At the PBE+D3(BJ) level, BiSbSTe2 (R3m, rhombohedral) shows an electron effective mass of 0.18 m_0. At the PBEsol+D3(BJ) level, Zn2InAl3O8 (Cm, monoclinic) shows an electron effective mass of 0.29 m_0.